| compound | system | method | centroid–Hf–centroid angle of the Cp rings [deg] |
|---|---|---|---|
| gaseous HfCp2Br2⁺ | doublet, cation of: dibromobis(cyclopentadienyl)hafnium | ωB97X-D3(BJ) | 120 |